Compound & Case & Theory & Remark & Quadrupole coupling C_Q of ⁶⁷Zn [MHz] \\
\hline
amorphous InGaZnO4 of low density (4.75 g/cm³) & Zn atom (bonded to 4 O; 2.91 Å from the defect) at interstitial H (charge -1; as a hydroxyl; nearest metals Zn at 2.4 Å, In at 2.7 Å, In at 2.8 Å, Zn at 2.9 Å and In at 2.9 Å) & HSE06 on r²SCAN geometries & such values missed their lab check; a learned potential made the glass; metals trap two of the electrons, and in HSE06 such forms are almost never as stable as charge +1; includes a lasting rearrangement of the glass; the sign means little, as η is near 1 & 32.2 \\